Within r2SCAN, Sc4ZrN5 [#71] is found to have a total magnetic moment per atom of 0.00 Bohr magnetons per atom. Within r2SCAN+rVV10, Nb2Ni5Te6 [P-1] is found to have a total magnetic moment per atom of 0.00 Bohr magnetons per atom.